Crystal & System & Functional & Remark & Core-level C 1s binding energy (from the vacuum level of the adsorbate-free surface, calibrated to one measured line) [eV] \\
\hline
hydroxylated α-quartz SiO2(10-10) with 7.6 vicinal silanol groups per nm² & C atom (in C2H8N, which has no bond to the surface; bonded to 3 H and N; one of 2 alike) of reacted HNMe2 (turned into C2H8N (with H from the slab, with no bond to the surface)), surface concentration Γ = 0.76 nm⁻² & HSE06 ΔSCF on r2SCAN+rVV10 geometries & its lab check passed, but had no case like this; other products may be lower & 292.65 \\